| Crystal | Space group | Case | Method | Remark | Surface energy per unit area [J/m²] |
|---|---|---|---|---|---|
| In6Cu7 (10-11) surface | R-3m | 4.4 Å thick film | PET-MAD-S 1.6 (machine-learned potential) | - | 0.84 |
| InCdAsS (11-20) surface | R3m | 6.3 Å thick film | r2SCAN+SOC | doubtful: it includes the strain energy of another functional's geometry | 0.53 |
| SnPd2Se3 (0001) surface | P-3m1 | 10.0 Å thick film | HSE06 hybrid DFT | doubtful: it includes the strain energy of another functional's geometry | 0.29 |
| NiRuGeSi (100) surface | P2_1 | 13.9 Å thick film | PET-OMat-S (machine-learned potential) | - | 1.75 |
| Sn3Au3CuIn2 (11-20) surface | P3m1 | 9.2 Å thick film | N12 | doubtful: it includes the strain energy of another functional's geometry | 0.48 |
| InLaOSe2 (110) surface | Aem2 | 10.6 Å thick film | PET-OMAD-S+D3(BJ) (machine-learned potential) | - | 0.80 |
| NiSb2O6 | P42/mnm | (100) surface, 7.0 Å film | PET-OMat-S (machine-learned potential) | - | 1.18 |
| Au5Cu | P4/mmm | (110) surface, 6.1 Å film | EAM (force field) | - | 1.28 |
| ScYCSe (11-20) surface | P6_3mc | 9.0 Å thick film | DFT (PBEsol) | - | 1.45 |
| NiRu4V3 (100) surface | I4/mmm | 10.5 Å thick film | r2SCAN+rVV10 | - | 3.08 |
| NiPtGe2 (010) surface | P2_1/m | 5.4 Å thick film | HSE06 hybrid DFT | doubtful: it includes the strain energy of another functional's geometry | 1.43 |
| ZnRuZr2 (110) surface | P4/mmm | 6.9 Å thick film | HISS | doubtful: it includes the strain energy of another functional's geometry | 2.04 |
| IrSr2O3 (100) surface | Immm | 5.5 Å thick film | SevenNet-0 (machine-learned potential) | - | 1.09 |
| ordered Hf0.8Ti0.2Zn (101) surface | P4/mmm | 12.6 Å thick film | PET-OMat-S+D3(BJ) (machine-learned potential) | - | 2.29 |
| Sn3Nb2 (001) surface | Cmce | 10.6 Å thick film | DFT (PBEsol) | - | 1.55 |
| Sc2C (11-20) surface | P-3m1 | 9.9 Å thick film | HSEsol | doubtful: it includes the strain energy of another functional's geometry | 1.77 |